According to r²SCAN, Sc2Pt2Al (Immm) has a single-crystal elastic constant C11 of 234 GPa, a single-crystal elastic constant C12 of 93.5 GPa, a single-crystal elastic constant C13 of 113 GPa, a single-crystal elastic constant C22 of 331 GPa, a single-crystal elastic constant C23 of 65.0 GPa and a single-crystal elastic constant C33 of 183 GPa.
According to r²SCAN, Y8CoZn2 (C2/m, No. 12) has a log-log slope of magnetic moment versus volume of 0.59 and a bulk modulus under hydrostatic loading of 50.5 GPa.